formula, space group, method, computed band gap [eV]
HfZrIr2, "Cmcm, #63", DFT-r2SCAN, 0.00